1. gaseous SbH2(SiH3), name: dihydrido(silyl)antimony: ωB97X-D3(BJ) Sb Hirshfeld charge 0.10 e, Hirshfeld charge of each terminal hydrogen attached directly to the central antimony -0.05 e, Hirshfeld charge of the silyl group -0.01 e